{"compound": "trigonal BaYPt2P2", "space_group": "P-3m1", "system": "(11-20) slab, 6.2 Å thick film", "method": "GGA-PBEsol", "work function φ [eV]": 3.74}
{"compound": "Fe3PtNi2", "system": "(110)-oriented film, ~7 Å thick, indexed on the ordered crystal's axes", "method": "GGA-PBEsol", "work function φ [eV]": 4.88}
{"compound": "Ta3Ru", "space_group": "Fm-3m", "system": "(110) surface, 4.5 Å film", "method": "GGA-PBEsol", "work function φ [eV]": 4.50}
{"compound": "tetragonal ZrPd3", "space_group": "I4/mmm", "system": "(100) slab, 4.0 Å thick film", "method": "SOGGA", "work function φ [eV]": 4.36}
{"compound": "CoSe2", "space_group": "Fd-3m", "system": "(001) surface, 9.6 Å film", "method": "DFT-LDA", "work function φ [eV]": 5.29}
{"compound": "tetragonal CoPtNi2Al2", "space_group": "P4mm", "system": "(110) slab, 4.0 Å thick film", "method": "PBEsol+SOC", "work function φ [eV]": 4.86}
{"compound": "tetragonal Au3Cu", "space_group": "I4/mmm", "system": "(100) slab, 4.0 Å thick film", "method": "GGA-PBEsol", "work function φ [eV]": 5.23}
{"compound": "monoclinic Au2Ag3Zn6", "space_group": "C2/m", "system": "(100) slab, 12.5 Å thick film", "method": "optB86b-vdW", "remark": "doubtful", "work function φ [eV]": 4.59}
{"compound": "NiTeS", "system": "neutral S vacancy defect (VS) in a sheet, 36 atoms/cell", "method": "GAM", "remark": "doubtful", "work function φ [eV]": 4.25}
{"compound": "tetragonal YCo2Ge2", "space_group": "P4/nmm", "system": "(100) slab, 4.0 Å thick film", "method": "HSE", "work function φ [eV]": 4.08}
{"compound": "monoclinic Nb2Ti3C5", "space_group": "C2/m", "system": "(100) slab, 17.8 Å thick film", "method": "HISS", "work function φ [eV]": 4.02}
{"compound": "Sc4PtNi3", "space_group": "R-3m", "system": "(11-20) surface, 11.2 Å film", "method": "HSE12s", "work function φ [eV]": 3.54}
{"compound": "hexagonal TaNiSi", "space_group": "P-62m", "system": "(10-10) slab, 15.9 Å thick film", "method": "r²SCAN", "work function φ [eV]": 3.92}
{"compound": "rhombohedral IrRh2Ni2Al5", "space_group": "R3m", "system": "(11-20) slab, 6.2 Å thick film", "method": "N12", "work function φ [eV]": 4.62}
{"compound": "tetragonal TaNbC2", "space_group": "P4/nmm", "system": "(100) slab, 4.7 Å thick film", "method": "HSE", "work function φ [eV]": 4.05}
{"compound": "CuIn3", "space_group": "P21/m", "system": "(110) surface, 10.6 Å film", "method": "DFT-LDA", "work function φ [eV]": 4.16}
{"compound": "Cr2CoB2", "space_group": "P4/mbm", "system": "(101) surface, 7.8 Å film", "method": "GGA-PBEsol", "remark": "doubtful", "work function φ [eV]": 4.46}
{"compound": "Pd4Au4Bi", "system": "(100) film, about 9 Å thick (on the ordered crystal's own axes), with Cu for the outermost Au", "method": "HISS", "work function φ [eV]": 4.38}
{"compound": "rhombohedral HfBiTe", "space_group": "R-3m", "system": "freestanding sheet, layer count 4", "method": "mBEEF", "work function φ [eV]": 5.06}
{"compound": "tetragonal MnCoSe2", "space_group": "P-4m2", "system": "freestanding sheet, layer count 4", "method": "MVS", "remark": "doubtful", "work function φ [eV]": 5.48}
{"compound": "Mg3Y3CuSi2", "space_group": "P-62m", "system": "(10-10) surface, 18.5 Å film", "method": "r²SCAN", "work function φ [eV]": 2.98}
{"compound": "Mn3Fe3Co", "space_group": "R3m", "system": "(11-20) surface, 3.6 Å film", "method": "r²SCAN", "remark": "not the ground state; doubtful", "work function φ [eV]": 3.71}
{"compound": "Ti4RhAg", "system": "(110) film, about 8 Å thick, with Au for the outermost Rh", "method": "HSE", "work function φ [eV]": 4.05}
{"compound": "PdSnSe2", "space_group": "R-3m", "system": "(11-20) surface, 3.9 Å film", "method": "SCAN+rVV10", "work function φ [eV]": 4.68}